First-principles data

| Compound | System | Functional | Remark | Defect level (-1/-2) above EV of 4H-SiC [eV] |
|---|---|---|---|---|
| C vacancy near the interface of SiO2 on 4H-SiC(11-20) | 0.8 Å into the 4H-SiC from interface 2, at a site bonded to 1 O + 3 Si | TASK | one site in one model; one charge is only metastable; the same calculation in HSE06 missed its lab check | 3.43 |